monoclinic HfCu2Ba2S5 (C2/m), hole carriers
functional: r²SCAN + SOC
remark: The undoped crystal's own electrons and holes change the coefficient by 10 μV/K or more up to 10¹⁹ per cm³ at 600 K and up to 10²⁰ at 900 K, and the second set's often at heavier doping and lower temperature too. Those values, of which some even have their sign reversed, hang on the gap, and on giving electrons and holes the same relaxation time. r2SCAN usually makes a gap too narrow. HSE06 gives these bands a gap of 1.07 eV
Seebeck coefficient at 600 K and a carrier concentration of 1e+18 cm⁻³: 61 μV/K
Seebeck coefficient at 600 K and a carrier concentration of 1e+19 cm⁻³: 372 μV/K
Seebeck coefficient at 600 K and a carrier concentration of 1e+20 cm⁻³: 219 μV/K
Seebeck coefficient at 600 K and a carrier concentration of 1e+21 cm⁻³: 106 μV/K

delafossite copper gallium oxide
functional: r2SCAN
frequency of the most intense Raman mode: 371 cm^-1
percentage of the total Raman spectral area in the strongest line: 95
Raman efficiency of the strongest peak: 19 ×10⁻⁹ per cm per sr
total Raman efficiency S_tot: 20 ×10⁻⁹ per cm per sr
mean optical dielectric constant: 5.47

rhombohedral PbK4F6 (R-3c), hole carriers
functional: r²SCAN + SOC
remark: The holes are so heavy that they may hop rather than move in bands, which the calculation assumes
Seebeck coefficient at 300 K and a carrier concentration of 1e+18 cm⁻³: 746 μV/K
Seebeck coefficient at 300 K and a carrier concentration of 1e+19 cm⁻³: 548 μV/K
Seebeck coefficient at 300 K and a carrier concentration of 1e+20 cm⁻³: 351 μV/K
Seebeck coefficient at 300 K and a carrier concentration of 1e+21 cm⁻³: 164 μV/K

cubic BiNb3 (Pm-3n)
functional: r2SCAN
mean on-site force constant Φ_ii of Nb: 166 N/m
mean on-site force constant Φ_ii of Bi: 193 N/m

tetragonal MnNaAs (P4/nmm)
functional: r²SCAN and HSE06
frequency of the strongest IR mode: 210 cm^-1
band strength A of the most intense IR absorption: 218 km/mol
sum of infrared (IR) band intensities: 442 km/mol
wavenumber of the highest-lying longitudinal polar phonon: 251 cm^-1

CaGa4O7 (C2/c)
functional: r2SCAN
phonon cutoff frequency: 834 cm^-1
highest Γ-point LO phonon wavenumber: 834 cm^-1
average phonon frequency ⟨ω⟩: 375 cm^-1
T_D derived from the average phonon frequency: 719 K
maximum phonon gap: 89 cm^-1
energy of zero-point lattice vibrations: 69.7 meV per atom

Mg3Se2S (Cc)
functional: r²SCAN and r²SCAN+rVV10
low-frequency dielectric constant: 6.5

BaS3 (P21212)
functional: r²SCAN and r²SCAN+rVV10
clamped-ion dielectric permittivity ε(∞): 5.59
ionic dielectric constant: 5.91
RI: 2.36
refractive index anisotropy (Δn): 0.491
reflectivity below the band gap: 0.164
α_el: 15.3 Å³ per formula unit

CoSn-type iron monostannide
functional: r2SCAN
relative change in cell parameter a (%) for a relative volume change of 1%: 0.30
per cent change in c-axis length for a unit-cell volume change of 1 per cent: 0.39

tellurium-I
functional: r²SCAN+rVV10 and r²SCAN
maximum thickness-shear electromechanical coupling coefficient k²: 24.2 %
largest effective transverse piezoelectric coefficient of a clamped film: 1.33 C/m2
highest figure of merit for piezoelectric energy harvesting: 4.8 GPa

orthorhombic ScY3O6 (Cmc2_1)
functional: r2SCAN
maximum thickness-shear electromechanical coupling coefficient k²: 1.9 %
largest effective transverse piezoelectric coefficient of a clamped film: 0.54 C/m2
highest figure of merit for piezoelectric energy harvesting: 2.2 GPa

trigonal ZnS (zinc sulfide) (P3m1), at 300 K
functional: r2SCAN
phonon frequency below which 50% of the heat is carried: 62 cm^-1
phonon frequency below which 90% of the heat is carried: 108 cm^-1